Computed values

| Formula | Symmetry | Case | Method | Density of states within about 0.2 eV of the Fermi energy [states/eV per atom] |
|---|---|---|---|---|
| tetragonal CaAuGa6 | P4/mmm | at 5 gigapascals | vdW-DF | 0.237 |